First-principles data

formula; space group; functional; reflectance at 450 nm [%]; reflectance at 550 nm [%]; reflectance at 633 nm [%]; reflectance at 650 nm [%]
Al₂Pd₃Sc; P4/mmm; r²SCAN; 32; 51; 64; 66
RuZrSc₂; Imm2; r²SCAN; 51; 50; 52; 53
Al₃Hf₃N; Fd-3m; r²SCAN; 47; 46; 45; 45
YLa₄S₅; I4/m; r²SCAN; 25; 30; 65; 69
shandite-type Tl₂Rh₃S₂; -; r²SCAN; 35; 48; 53; 55
Zn₄CuPt₁₅; P4/mmm; r²SCAN; 61; 66; 67; 68
La2Co2Te; P63/mmc; r²SCAN; 43; 44; 44; 44
Al₃Ni₄La₂; Cmce; r²SCAN; 51; 54; 56; 56
IrY₂Ge₂; P4/mbm; r²SCAN; 45; 44; 43; 43
Rh; P63/mmc; r²SCAN; 78; 81; 80; 80
Zn₂Pd₄Sr₃; C2/m; r²SCAN; 43; 49; 53; 54
Zn₆CuRhSr₂; Fm-3m; r²SCAN; 52; 43; 45; 46
Ga₂Zn₈Ir; C2/m; r²SCAN; 63; 60; 60; 59
Rh₄Sc₃Ge; P4/mmm; r²SCAN; 39; 40; 47; 49
Sn₂Rh₃Ca; P6/mmm; r²SCAN; 44; 58; 67; 68
MnCuAl2; P4/mmm; r²SCAN; 50; 52; 51; 51
GaPt₃Ba₂; Pmm2; r²SCAN; 44; 43; 41; 41
Zn₂Ir₂SrB; P4/mmm; r²SCAN; 42; 35; 45; 46
ZnSc₂Ge₂; P4/mbm; r²SCAN; 52; 48; 47; 47
CuPtIrMg₃Y₃; P-6; r²SCAN; 55; 59; 61; 60
PtPd₉Hf₂; P4/mmm; r²SCAN; 57; 58; 56; 55
Y3IrPtIn3; P-6; r²SCAN; 50; 54; 56; 57
LaFeAl5; P4/mmm; r²SCAN; 53; 57; 59; 59
Al₉Ag₂Sr₃; Immm; r²SCAN; 61; 61; 61; 61